DFT results

monoclinic InGaZnO4 in P2/m, Zn-site Mg adjacent to an O interstitial (Mg_Zn–O_i), Ga and Zn ordered in rows, charge -2 / r²SCAN / Bader partial charge q on one oxygen atom lying 1.1 Å from the defect center -1.33 e / avg. Bader charge (2 O sites, 2.0 Å from defect center) -1.35 e / Bader partial charge q on one oxygen atom lying 2.1 Å from the defect center -1.36 e / Bader partial charge q on one gallium atom lying 2.3 Å from the defect center 1.91 e / Bader partial charge q on one zinc atom lying 2.3 Å from the defect center 1.32 e / Bader partial charge q on one zinc atom lying 2.5 Å from the defect center 1.34 e
bixbyite In2O3 in Ia-3, O-site F adjacent to In-site Si (FO–SiIn), charge +2, on the In site with 6 O at 2.13 to 2.23 Å / r²SCAN / Bader partial charge q on one oxygen atom lying 4.0 Å from the defect center -1.28 e / Bader partial charge q on one oxygen atom lying 4.1 Å from the defect center -1.28 e / Bader partial charge q on one indium atom lying 4.3 Å from the defect center 1.91 e
pristine (0001) facet of α-phase Al2O3, O atom (bonded to H and C) of intact adsorbed acetic acid, coverage 0.73 per nm² / r2SCAN on r2SCAN+rVV10 geometries (remark: at best metastable, as a reacted form is lower; less sure, as electrons probably drifted into a level that the hole pulls down) / q_Bader(O) with the core hole (hole charge included) -0.71 e / ΔN_Bader of the adsorbate (core-hole state minus ground state, overestimates charge transfer) 0.25
α-cristobalite SiO2(101) slab with single (Q3) silanols at a coverage of 4.9 nm⁻², O atom (in C6H18N3O3Sn; bonded to O and C; accepting an H bond from O) of the adsorbed product of the step O-Sn(NMe2)3* + O3 → O-Sn(NMe2)2(NMeCH2-OOOH)* (earlier: Sn(NMe2)4 binds at O-H and loses NMe2 as HNMe2), coverage 0.61 per nm² / r2SCAN on r2SCAN+rVV10 geometries (remark: the product may have lower forms) / ground-state Bader charge of O -0.57 e
monoclinic ZrO2 in P21/c, Sb on Zr's site, charge -1 / r²SCAN / Bader partial charge q on one oxygen atom lying 2.0 Å from the defect center -1.31 e / avg. Bader charge (2 O sites, 2.1 Å from defect center) -1.32 e / avg. Bader charge (3 O sites, 2.5 Å from defect center) -1.33 e / Bader partial charge q on one oxygen atom lying 2.6 Å from the defect center -1.33 e / Bader partial charge q on one zirconium atom lying 3.3 Å from the defect center 2.65 e / Bader partial charge q on one zirconium atom lying 3.4 Å from the defect center 2.65 e
Mo(110)-(2×1) with 0.5 ML of O in threefold hollow sites, O atom (in O4Ru; bonded to Ru, and to 3 Mo of the surface; one of 2 alike) of reacted RuO4 (split into O3Ru (on Mo) and O (on Mo)), coverage 0.89 per nm² / r2SCAN on r2SCAN+rVV10 geometries (remark: other products may be lower) / ground-state Bader charge of O -1.03 e / q_Bader(O) with the core hole (hole charge included) -0.74 e / ΔN_Bader of the adsorbate (core-hole state minus ground state, overestimates charge transfer) 0.77 / initial-state O 1s CLS range over like atoms (max − min) 0.24 eV
bare (111)-oriented iridium surface, O atom (bonded to H and O) of intact adsorbed H2O2, coverage 0.98 per nm² / r2SCAN on r2SCAN+rVV10 geometries (remark: at best metastable, as a reacted form is lower) / ground-state Bader charge of O -0.57 e / q_Bader(O) with the core hole (hole charge included) -0.50 e / ΔN_Bader of the adsorbate (core-hole state minus ground state, overestimates charge transfer) 0.80
bare (111)-oriented rhodium surface, O atom (bonded to H and C) of intact adsorbed HCOOH, coverage 1.01 per nm² / r2SCAN on r2SCAN+rVV10 geometries (remark: at best metastable, as a reacted form is lower) / ground-state Bader charge of O -1.21 e / q_Bader(O) with the core hole (hole charge included) -0.79 e / ΔN_Bader of the adsorbate (core-hole state minus ground state, overestimates charge transfer) 0.63
clean C54 TiSi2(001) surface, O atom (bonded to Mo, and to Ti of the surface) of intact adsorbed MoO2Cl2, coverage 0.64 per nm² / r2SCAN on r2SCAN+rVV10 geometries (remark: the thin slab distorts; the surface is metastable, as it has a lower form; partly dissociated, with a bond stretched by over 18%; at best metastable, as a reacted form is lower) / ground-state Bader charge of O -1.02 e / q_Bader(O) with the core hole (hole charge included) -0.71 e / ΔN_Bader of the adsorbate (core-hole state minus ground state, overestimates charge transfer) 0.83
anatase TiO2(001) hydroxylated to 4.7 terminal OH groups/nm², surface O atom (bonded to 2 Ti, and to Ti of the adsorbate; 1.2 Å below the adsorbate-free surface's top heavy atom) beside the adsorbed product of the step O-H* + O-Ti(NMe2)3* → (O)2Ti(NMe2)2* + HNMe2 (earlier: Ti(NMe2)4 binds at O-H and loses NMe2 as HNMe2), coverage 0.78 per nm² / r2SCAN on r2SCAN+rVV10 geometries (remark: the real surface's full reconstruction is left out; the product may have lower forms) / ground-state Bader charge of O -1.16 e / q_Bader(O) with the core hole (hole charge included) -0.76 e
bixbyite Y2O3, H at an interstitial site adjacent to H at an interstitial site (H_i–H_i), charge 0 / r²SCAN / Bader partial charge q on one oxygen atom lying 4.7 Å from the defect center -1.47 e / Bader partial charge q on one oxygen atom lying 4.9 Å from the defect center -1.47 e / Bader partial charge q on one oxygen atom lying 5.9 Å from the defect center -1.46 e
monoclinic HfO2, Au at an interstitial site (Au_i), charge +1, atom: O with 1 Au at 2.07 Å and 3 Hf at 2.15 to 2.22 Å, 2.1 Å from the defect / r²SCAN / ground-state Bader charge of O -1.15 e / Δq_Bader(O) relative to the pristine bulk 0.14 e
NH2- and H-passivated Si(100)-2×1 (one of each per dimer, NH2 lining one side of the row and H the other), O atom (in CO; bonded to C; accepting an H bond from N) of reacted CO (turned into CH2NO (with NH2 from the slab, on Si)), coverage 0.85 per nm² / r2SCAN on r2SCAN+rVV10 geometries (remark: other products may be lower; less sure, as electrons probably drifted into a level that the hole pulls down) / q_Bader(O) with the core hole (hole charge included) -0.71 e / ΔN_Bader of the adsorbate (core-hole state minus ground state, overestimates charge transfer) 0.54
tetragonal rutile SnO2, O-site C (CO), charge +4, atom: O with 1 C at 1.43 Å and 2 Sn at 2.10 to 2.29 Å, 1.4 Å from the defect / r²SCAN (remark: metastable, as the same atoms form a lower defect; a lower, rearranged state exists) / ground-state Bader charge of O -1.21 e / Δq_Bader(O) relative to the pristine bulk 0.08 e
HfZrO4 in Pc, Al on Hf's site next to interstitial H, polar orthorhombic phase, Hf and Zr in alternate (001) planes, charge 0, atom: O with 1 H at 0.98 Å, 1 Al at 1.97 Å, 1 Hf at 2.42 Å and 1 Zr at 2.43 Å, 1.0 Å from the defect / r²SCAN / ground-state Bader charge of O -1.45 e / Δq_Bader(O) relative to the pristine bulk -0.13 e
gaseous dicarbonyl(cyclopentadienyl)cobalt (CoCp(CO)2), O atom (bonded to C; one of 2 alike), isolated molecule / r2SCAN on r2SCAN+rVV10 geometries / ground-state Bader charge of O -1.15 e / q_Bader(O) with the core hole (hole charge included) -0.68 e